Computed values

LDA on rescaled PBEsol geometries run on N1 Ti1 (space group Fm-3m, No. 225), square-microfaceted, densely packed step (type A) on the (111) surface, terminated by Ti atoms,, unreconstructed, one layer high, from the vicinal (113) surface with terraces 4.3 Å wide, second lowest-energy edge termination in PBEsol at midway chemical potentials, whose least coordinated atom is Ti with 3 neighbours, with 0.33 more N atoms per period than the crystal and its terraces would have (remark: the same calculation in r2SCAN+rVV10 missed its lab check; the unreconstructed terrace may be unstable against steps) finished: step formation energy per period at chemical potentials midway between the elemental limits = -406 meV, step line energy at the midpoint of the chemical potential range bounded by the pure elements = -137.4 meV/Å, step energy per repeat unit under Ti-rich conditions (Δμ_Ti = 0 relative to elemental Ti) = 320 meV, step energy per repeat unit under N-rich conditions (Δμ_N = 0 relative to elemental N) = -1132 meV
PBEsol run on Co (space group P63/mmc, No. 194), surface step with line direction [0001] on the (10-10) plane, unreconstructed, terrace ending in a close pair of planes, one layer high, from the vicinal (2-1-10) surface with terraces 3.7 Å wide, second lowest-energy edge termination in PBEsol, whose least coordinated atom is Co with 5 neighbours (remark: the same calculation in r2SCAN+rVV10 missed its lab check) finished: step energy per repeat unit along the edge = 1109 meV, step energy per unit length = 279.9 meV/Å